Computed values

Bi₂WO₇ (Fmm2) was studied in r2SCAN+rVV10, where its largest atomic moment equals 0.58 μB, its magnetisation equals 0.00 T, its size of the spin polarisation at Fermi level equals 0.00 % and its lead of parallel spins over the best other order equals -7 meV per magnetic atom.
Within r2SCAN meta-GGA, TaMnSi₂ (Immm) is found to have a net moment of 0.00 μB per atom.